First-principles data

| formula | symmetry | functional | result |
|---|---|---|---|
| SrLaCoRuO6 | Pc | r²SCAN+U | Vzz at the Ru nucleus 1.15 ×10²¹ V/m²; asymmetry parameter of the electric field gradient at Ru 0.18; absolute value of the nuclear quadrupole coupling constant of ruthenium 12.8 MHz; highest ν_NQR(Ru) 3.82 MHz |
| AlFe2Zr | Pmma, No. 51 | r²SCAN | Vzz at the Zr nucleus 6.22 ×10²¹ V/m²; asymmetry parameter of the electric field gradient at Zr 0.53; absolute value of the nuclear quadrupole coupling constant of zirconium 26.5 MHz; highest ν_NQR(Zr) 7.57 MHz; Vzz at the Al nucleus 1.81 ×10²¹ V/m²; asymmetry parameter of the electric field gradient at Al 0.30 |
| Ag3Sc3HfSe8 | R-3m | r²SCAN | Vzz at the Ag nucleus -1.57 ×10²¹ V/m²; asymmetry parameter of the electric field gradient at Ag 0.32; Vzz at the Sc nucleus 0.057 ×10²¹ V/m²; asymmetry parameter of the electric field gradient at Sc 0.52; absolute value of the nuclear quadrupole coupling constant of scandium 0.302 MHz; highest ν_NQR(Sc) 0.063 MHz |
| AtCd2Sb | I-42d, No. 122 | r²SCAN+rVV10 | Vzz at the At nucleus -1.29 ×10²¹ V/m²; asymmetry parameter of the electric field gradient at At 0.00 |
| AlC3Ta4 MAX phase | - | r²SCAN | Vzz at the Al nucleus -3.89 ×10²¹ V/m²; asymmetry parameter of the electric field gradient at Al 0.00; absolute value of the nuclear quadrupole coupling constant of aluminum 13.8 MHz; highest ν_NQR(Al) 4.13 MHz |
| Bi2InS4 | Pbam, No. 55 | r²SCAN | Vzz at the Bi nucleus -25.9 ×10²¹ V/m²; asymmetry parameter of the electric field gradient at Bi 0.81; absolute value of the nuclear quadrupole coupling constant of bismuth 264 MHz; highest ν_NQR(Bi) 41.5 MHz; Vzz at the In nucleus 1.42 ×10²¹ V/m²; asymmetry parameter of the electric field gradient at In 0.07 |
| LaSb2Zn2 | P-3m1, No. 164 | r²SCAN+rVV10 | Vzz at the La nucleus 0.36 ×10²¹ V/m²; asymmetry parameter of the electric field gradient at La 0.00; absolute value of the nuclear quadrupole coupling constant of lanthanum 1.78 MHz; highest ν_NQR(La) 0.381 MHz; Vzz at the Zn nucleus 0.06 ×10²¹ V/m²; asymmetry parameter of the electric field gradient at Zn 0.00 |
| In5RuY | P4/mmm, No. 123 | r²SCAN | Vzz at the Y nucleus -1.19 ×10²¹ V/m²; asymmetry parameter of the electric field gradient at Y 0.00; Vzz at the Ru nucleus 1.15 ×10²¹ V/m²; asymmetry parameter of the electric field gradient at Ru 0.00; absolute value of the nuclear quadrupole coupling constant of ruthenium 12.8 MHz; highest ν_NQR(Ru) 3.83 MHz |